{"formula": "CuFe5O8", "sg": "No. 216", "xc": "r2SCAN+U+rVV10", "bulk modulus [GPa]": 184}